Formula; Space group; Functional; Result
Sc6PdGe2; P-62m; r2SCAN; "plasma frequency 2.00 eV; rms Fermi velocity 2.49 ×10⁵ m/s; resistivity times mean free path 35.2 ×10⁻¹⁶ Ω m²; lowest plasma frequency 1.18 eV; highest plasma frequency 3.03 eV; resistivity times mean free path along best axis 16.9 ×10⁻¹⁶ Ω m²"
Ti2Se3; R-3c; r2SCAN; "plasma frequency 0.67 eV; rms Fermi velocity 1.56 ×10⁵ m/s; resistivity times mean free path 211 ×10⁻¹⁶ Ω m²; lowest plasma frequency 0.65 eV; highest plasma frequency 0.68 eV; resistivity times mean free path along best axis 198 ×10⁻¹⁶ Ω m²"
Mn6LaAs4; P-6m2; r2SCAN; "plasma frequency 1.84 eV; rms Fermi velocity 2.46 ×10⁵ m/s; resistivity times mean free path 37.6 ×10⁻¹⁶ Ω m²; lowest plasma frequency 1.47 eV; highest plasma frequency 2.42 eV; resistivity times mean free path along best axis 22.5 ×10⁻¹⁶ Ω m²"
Zn3Au4La2Ge; P-4m2; r2SCAN; "plasma frequency 3.86 eV; rms Fermi velocity 4.51 ×10⁵ m/s; resistivity times mean free path 16.2 ×10⁻¹⁶ Ω m²; lowest plasma frequency 2.09 eV; highest plasma frequency 4.50 eV; resistivity times mean free path along best axis 12.0 ×10⁻¹⁶ Ω m²"
Sn2PtSr2; C2/m; r2SCAN; "plasma frequency 3.06 eV; rms Fermi velocity 4.87 ×10⁵ m/s; resistivity times mean free path 27.8 ×10⁻¹⁶ Ω m²; lowest plasma frequency 2.09 eV; highest plasma frequency 4.07 eV; resistivity times mean free path along best axis 16.6 ×10⁻¹⁶ Ω m²"
LaRu2B2; Fddd; r2SCAN; "plasma frequency 2.76 eV; rms Fermi velocity 3.39 ×10⁵ m/s; resistivity times mean free path 24.6 ×10⁻¹⁶ Ω m²; lowest plasma frequency 2.09 eV; highest plasma frequency 3.09 eV; resistivity times mean free path along best axis 19.7 ×10⁻¹⁶ Ω m²"
PdYBaS3; Cmcm; r2SCAN; "plasma frequency 1.87 eV; rms Fermi velocity 2.35 ×10⁵ m/s; resistivity times mean free path 34.6 ×10⁻¹⁶ Ω m²; lowest plasma frequency 1.14 eV; highest plasma frequency 2.74 eV; resistivity times mean free path along best axis 17.2 ×10⁻¹⁶ Ω m²"
AlCuSc2; Fm-3m; r2SCAN; "plasma frequency 3.71 eV; rms Fermi velocity 4.01 ×10⁵ m/s; resistivity times mean free path 14.9 ×10⁻¹⁶ Ω m²"